DFT results

At the r2SCAN level, rhombohedral IrPt (R-3m) (remark: without LO-TO splitting) shows an ω_max(Γ) of 199 cm^-1.